AsGa, platinum dopant on a gallium site, charge +1, spin 1, about Cs symmetry, nucleus: As with 1 Pt at 2.43 Å and 3 Ga at 2.46 to 2.50 Å, 2.43 Å from the atom with the most spin, mean of 2 alike | HSE06 (remark: the ground state is unsure; sensitive to the k-mesh; the isotropic part lacks core polarization; in a test radical the isotropic part was over 25% off the all-electron value) | ⁷⁵As A-tensor principal value closest to zero: 14.2 MHz | principal HFCC A(⁷⁵As), intermediate in magnitude: 25.3 MHz | ⁷⁵As hyperfine principal component Azz (largest in magnitude): 107 MHz